Simulation summary

Q: What does DFT (r2SCAN) give for Li2PaNpO6 (space group R-3)?
A: The number of 6d electrons per protactinium atom in filled states is 1.6, the centroid of the occupied Pa 6d PDOS (E_VBM = 0) is -4.65 eV, the number of 5f electrons per protactinium atom in filled states is 1.5, the centroid of the occupied Pa 5f PDOS (E_VBM = 0) is -3.35 eV, the number of 6d electrons per neptunium atom in filled states is 1.5 and the centroid of the occupied Np 6d PDOS (E_VBM = 0) is -4.65 eV.